First-principles data

Y₇Ru₂Te₂ in Imm2 by DFT-r2SCAN => 5p orbital population per Te atom (occupied states) 4.5, tellurium 5p band centre (filled states only, Fermi level at zero) -4.00 eV